DFT results

AgHgSe (C2/m) | HSE06 | calculated smallest direct gap 1.69 eV | bandgap calculated with spin–orbit coupling (SOC) 1.13 eV | calculated minimum direct band gap with spin-orbit coupling 1.66 eV